Computed values

* In₂GaBi₃ [I4̄m2]: r²SCAN (remark: without LO-TO splitting) top optical phonon 177 cm⁻¹
* rock salt InSe [Fm3̄m], +3% uniaxial strain along [001]: r2SCAN-L volume 26 Å³ per atom
* Y₂AlGaW₂O₁₂ [P3̄]: r2SCAN+D3(BJ)-ATM mean electronic relative permittivity 4.424, long-wavelength refractive index (mean over directions) 2.103, birefringence (extraordinary less ordinary index) -0.062
* PtS [P42/m], -4.5% uniaxial strain along [110]: GGA-PBEsol (remark: without LO-TO splitting) top optical phonon 448 cm⁻¹
* GaSb₂BAs₄ [P3m1]: r²SCAN density 5.097 g/cm³, mean distance to the nearest neighbour 2.421 Å, lattice constant a 3.775 Å, lattice constant c 16.47 Å, mean distance from the Sb site to its 4 nearest neighbours 2.892 Å
* PtPdAl₂ [Fm3̄m]: GGA-PBEsol density of states within about 0.2 eV of the Fermi level 0.323 states/eV per atom, mean Fermi velocity 9.886 10⁵ m/s, shear modulus (Hill average) 50.42 GPa, Young's modulus (Hill average) 138.8 GPa, elastic constant C11 215.1 GPa, elastic constant C12 173.9 GPa
* Ru₃Rh [Pmm2]: r²SCAN resistivity at 300 K 9 μΩ cm
* Fe₂Ga [I4/mcm]: r²SCAN density of states within about 0.2 eV of the Fermi level 0.376 states/eV per atom, spin polarisation near the Fermi level -43.99 %, largest spin moment on one atom 2.788 μB
* Ta₂SiC [Immm]: PET-MAD-S 1.6 (machine-learned potential) lowest optical phonon at the zone centre (negative if imaginary) -94.66 cm⁻¹
* Rh2AgZn3 [Cmmm]: optB86b-vdW energy of formation -0.3 eV per atom
* Al₄S₄TeSe [Cm], -4.5% biaxial strain in the (100) plane: HSE06+D3(BJ) computed band gap 0.7 eV
* AuPd3 [I4/mmm]: EAM (force field) volume 15 Å³ per atom
* AgBiO₂ [C2/m]: GGA-PBEsol volume 18 Å³ per atom
* CaPt₃Si [I4mm]: r²SCAN volume 18 Å³ per atom
* Mn₂FeSn [F4̄3m]: BLYP density of states within about 0.2 eV of the Fermi level 0.825 states/eV per atom, mean Fermi velocity 2.702 10⁵ m/s, spin polarisation near the Fermi level -12.43 %, largest spin moment on one atom 3.099 μB
* 8H-ZnS [P6₃mc]: HSE computed smallest direct gap 3.308 eV [experiment: band gap = 3.83 eV (8H)]
* Ru₄Ni₂AlIn₅ [I4/mmm]: GGA-PBEsol (remark: without LO-TO splitting) top optical phonon 261 cm⁻¹
* La₂GaFeO₆ [R3̄]: LDA+U (remark: not the ground state) largest spin moment on one atom 4.141 μB
* Li₂TeF₆ [P3̄1m]: GGA-PBEsol (remark: doubtful) mean electron mass 1.37 electron masses
* La₂SbSe [P4/mmm]: r2SCAN+D3(BJ) density of states within about 0.2 eV of the Fermi level 0.420 states/eV per atom, mean Fermi velocity 6.345 10⁵ m/s
* NaLiZnTe₂ [P3m1]: mBJ+SOC computed band gap 1.8 eV
* alpha-Bi, +3% uniaxial strain along [1-100], other dimensions held: r²SCAN mean distance to the nearest neighbour 3.090 Å, shortest distance from Bi to its first shell of neighbours 3.090 Å, longest distance from Bi to its first shell of neighbours 3.732 Å
* ScGa₂AlN₄ [I4̄]: GGA-PBEsol mean electron mass 0.39 electron masses
* YPd₂P₂ [P4/mmm]: PBEsol+DMFT largest lasting moment of a d shell in the paramagnet 0.024 μB, largest instantaneous moment of a d shell 0.732 μB, mass enhancement of the quasiparticles 1.016
* B₄AsP₃ [P4̄3m]: r²SCAN volume 12 Å³ per atom
* La₂AgCu [P4/mmm]: GGA-PBEsol energy of formation -0.2 eV per atom
* MgY2ScN [P4/mmm]: SevenNet-0 (machine-learned potential) (remark: without LO-TO splitting) top optical phonon 291 cm⁻¹
* Hf₂ZrTi₃N₆ [C2/m], +1.6% uniaxial strain along [100]: PET-MAD-S 1.6 (machine-learned potential) lowest optical phonon at the zone centre (negative if imaginary) 105.3 cm⁻¹
* LiSrCuF₆ [P312], +2.25% uniaxial strain along [1-100]: r2SCAN+D4 computed band gap 2.1 eV
* MgCdHgS3 [Imm2]: r2SCAN+rVV10 (remark: doubtful: it includes the strain energy of another functional's geometry) energy of formation -0.9 eV per atom
* NbMoSe₃Te [P3m1]: optB88-vdW density of states within about 0.2 eV of the Fermi level 0.529 states/eV per atom
* La3YAg4Te8 [P1]: HSE energy of formation -1.2 eV per atom